First-principles data

PBEsol on HSE06 geometries predicts that Al on Si's site next to interstitial Co in diamond cubic Si [Fd-3m] (charge 0, spin 1, about C3v symmetry, nucleus: Si with 4 Si at 2.35 to 2.36 Å, 4.53 Å from the atom with the most spin, mean of 3 alike) has a Voronoi spin population of the atom of 0.007 electrons. PBEsol on HSE06 geometries predicts that a Si interstitial in 4H-SiC (4H polytype, charge -1, spin 1/2, about C1 symmetry, nucleus: Si with 2 C at 1.79 to 1.85 Å and 3 Si at 2.04 to 2.48 Å, part of the defect and with the most spin) (remark: this charge is never the stable one) has a Voronoi spin population of the atom of 0.325 electrons.